cubic Sc2O3 in Ia-3, Al on Sc's site next to a vacancy of O, charge +2, C1 symmetry; PBEsol at r²SCAN's lattice (remark: the structure may be metastable in r2SCAN); mean distance from Al to 3 O neighbours (for the defect's Al): 1.884 Å
hexagonal La2O3 in P-3m1, Al on La's site next to a vacancy of O, charge 0, at a 4-fold site of O, C1 but nearly Cs symmetry; HSE06 at r²SCAN's lattice; mean distance from Al to 3 O neighbours (for the defect's Al): 1.852 Å